Computed values

Cr on Zr's site in PbZrO3 (Pbam) was studied in r2SCAN, where its on-site magnetic moment of Cr in the 0 charge state, integrated over the PAW sphere equals 1.89 μ_B, its on-site magnetic moment of Cr in the -1 charge state, integrated over the PAW sphere equals 2.62 μ_B and its on-site magnetic moment of Cr in the -4 charge state, integrated over the PAW sphere equals 3.25 μ_B.